Compound  Space group  Case  Method  Result
tetragonal TiNi5Sb  P4/mmm  -  r²SCAN  DOS within ~0.2 eV of EF 0.607 states/eV per atom
orthorhombic CuPtAl2  Pmmm  with the lattice vectors of IrPtAl2  r2SCAN+SOC  DOS within ~0.2 eV of EF 0.299 states/eV per atom; avg. Fermi velocity vF 7.703 10⁵ m/s
orthorhombic BaIn2  Imma  (001) biaxial strain, ε = +0.75%  LDA  DOS within ~0.2 eV of EF 0.231 states/eV per atom
Hf4WCr  P4/mmm  -  GGA-PBEsol  DOS within ~0.2 eV of EF 1.488 states/eV per atom; spin polarisation of the electronic states near the Fermi level -9.81 %; modulus of rigidity (Hill average) 41.49 GPa; E_Hill 112.5 GPa; C11 211.9 GPa; C12 99.48 GPa